Simulation summary

crystal	space group	case	method	remark	result
Hf2Ta3Nb2C7	I4mm	B substituting for C (site 6 of 7), 14.3% B	AM05	-	DOS within ~0.4 eV of EF 0.316 states/eV per atom
hexagonal ordered Hf2In0.5Ga0.5N	No. 187	C-for-N substitution (C_N), substitution level 1/8	HSE	-	DOS within ~0.4 eV of EF 0.271 states/eV per atom
CuInMgTi	-	(110)-oriented film, ~11 Å thick, outermost In replaced by Ga	r²SCAN	-	magnetization M 0.26 μ_B/atom
Mg2Cd3S4Te	R3m	(11-20) surface, 6.3 Å film	optB88-vdW	doubtful: it includes the strain energy of another functional's geometry	surface energy 0.59 J/m2
PbVAsO6	P312	(11-20) surface, 10.0 Å film	r²SCAN	-	surface energy 0.36 J/m2
monoclinic monocalcium aluminate	No. 11	H-for-O substitution (H_O) (site 3 of 4), 12.5% H doping	DD-RSH-CAM	-	theoretical largest spacing between adjacent energy levels near the Fermi level 5.902 eV; total magnetic moment per cell 1 Bohr magnetons; maximum site-projected spin moment 0.115 Bohr magnetons
YAu2Ga2	P4/nmm	-	PET-MAD-S 1.6 (machine-learned potential)	-	K0 106 GPa
CrPdP	P-62m	(10-10) surface, 5.5 Å film	r²SCAN	-	DOS within ~0.2 eV of EF 0.441 states/eV per atom; electron spin polarization in an energy window around EF 48.77 %; maximum site-projected spin moment 3.574 Bohr magnetons
trigonal NbPtS6Sn	No. 156	Ta-for-Pt substitution (Ta_Pt), substitution level 1/4	rVV10	-	DOS within ~0.4 eV of EF 0.386 states/eV per atom
tetragonal barium thioaluminate	No. 125	-	r²SCAN	-	average volume per atom 25.7 Å³ per atom
monoclinic Hf23O6W	No. 5	-	GGA-PBEsol	-	unit-cell edge length a 11.88 Å; b-axis length 11.03 Å; lattice parameter c 8.102 Å
monoclinic Pb5S5SnTe	No. 8	neutral Pb interstitial (Pb_i), supercell size: 36 atoms	HSE12s	-	theoretical largest spacing between adjacent energy levels near the Fermi level 0.647 eV; theoretical highest occupied to lowest unoccupied eigenvalue gap 0.325 eV